| compound | case | theory | remark | ground-state IAO charge of O [e] |
|---|---|---|---|---|
| (001) silicon with HfO₂ over an interlayer of SiO₂ | O atom (bonded to 1 Si at 1.67 Å and 2 Hf at 2.11 to 2.27 Å; 4.7 Å from the defect's centre; 0.4 Å into the amorphous SiO2 from the SiO2/HfO2 interface nearest the channel's upper face) at an O vacancy (charge +2; 0.5 Å into the amorphous SiO2 from the SiO2/HfO2 interface nearest the channel's upper face) in a stack | DFT-HSE06 | one small model of the interface; includes a wider rearrangement of the stack; the defect has rebonded away from its first site | -0.86 |
| HfO₂/SiO₂ on strained Si₀.₇₅Ge₀.₂₅(001) lattice-matched in plane to Si | added O atom (bonded to 1 Si at 1.59 Å and 1 Ge at 1.87 Å with an angle of 123°; 0.3 Å into the Si0.75Ge0.25 from the Si0.75Ge0.25/SiO2 interface at the channel's upper face) at a Si dangling bond (backed by one Ge, one O and one Si) with added O (charge +1; 0.2 Å into the Si0.75Ge0.25 from the Si0.75Ge0.25/SiO2 interface at the channel's upper face) in a stack | DFT-HSE06 | one small model of the interface; the alloy is an ordered stand-in; the defect has rebonded away from its first site | -0.85 |